First-principles data

At the HSE06 on r2SCAN geometries level, an In atom (bonded to 6 O at 2.13 to 2.33 Å) in amorphous In-Zn oxide (In:Zn = 5:1) (defect-free, quenched sample 4) (remark: such values missed their lab check, which had only other elements; a learned potential made the glass) shows a ¹¹⁵In nuclear quadrupole coupling constant (C_Q) of 143 MHz.

At the r2SCAN+rVV10 level, the reaction In* + 3 F* + 2 N2H4(g) → In vacancy + InF3(N2H4)2(g) at a top In atom (originally bonded to 6 F) on InF$_3$ surface with (01$\bar{1}$2) orientation (1.17 nm² slab cell) (remark: not checked against measurements) shows an energy of the overall reaction per atom removed of 2.13 eV.